diamond cubic Si (Fd-3m), Sb on Si's site next to a vacancy of Si, charge -2, spin 1/2, about D3d symmetry, nucleus: Si with 4 Si at 2.36 to 2.37 Å, 6.06 Å from the atom with the most spin, mean of 6 alike; DD-PBE0 on HSE06 geometries (remark: probably depends on the cell's size; sensitive to the k-mesh; the isotropic part lacks core polarization); Si-29 contact hyperfine constant: -8.12 MHz; b(²⁹Si) (A∥ = a + 2b): -0.90 MHz